rev-vdW-DF2 gives the band of the torsion of OH bonded to Si (one mode per cell) at the reacting site after the step O-HfCl3* + MeNH2 → O-HfCl2(NHMe)* + HCl (earlier: HfCl4 binds at O-H and loses Cl as HCl) on α-cristobalite SiO2(101) with 4.9 single silanols per nm² (1.6 nm² cell) (remark: not checked against measurements; the product may have lower forms) an infrared intensity (per cell, field normal to the surface) of 0.4 km/mol.
rev-vdW-DF2 gives the band of the symmetric Si-Cl stretch of Cl bonded to Si (mixed with the Si-Si stretch of SiH bonded to two Cl and Si; one mode per cell) at the reacting site after the step SiH2Cl2(g) → SiHCl2* + H* (at an adatom and the nearest rest atom (bare Si and bare Si)) on clean Si(111)-2×2 with adatoms (1.5 nm² cell) (remark: not checked against measurements; the product may have lower forms) an infrared intensity (per cell, field normal to the surface) of 11 km/mol.